DFT results

Calculations on the initial uptake of bis(ethylcyclopentadienyl)ruthenium after the inhibitor 1,2,4-triazole (100 Pa; a full layer wherever it stays) on clean Ru(0001) vs. a-Si<sub>3</sub>N<sub>4</sub> bearing 4.3 NH<sub>2</sub>/nm² and 4.3 NH/nm² (precursor at 10 Pa) with transition-state theory on r2SCAN+rVV10 (no better than guessing on published processes) (remark: this method missed its lab check on sticking probabilities; first steps on ideal surfaces, not a film's selectivity; one patch of a glass that a learned potential made; the slab has a lower form; this approach missed its lab check on selectivity; uptake on Ru(0001) is rough; uptake on Si3N4 is rough) yield a log10 of the uptake rate on Ru(0001) over that on Si3N4 (150 °C) of 20.0, a log10 of the uptake rate on Ru(0001) over that on Si3N4 (250 °C) of 16.2 and a log10 of the uptake rate on Ru(0001) over that on Si3N4 (350 °C) of 13.6.